First-principles data

[DFT-LDA] ZrHfO₄ [No. 115], neutral missing Hf atom, 24-atom cell, μi = μi(pure element) (remark: doubtful: it includes the strain energy of another functional's geometry): formation energy = 17.8 eV
[GGA-PBEsol] CdTe(110) surface, slab thickness = 18.4 Å: surface energy = 0.3 J/m²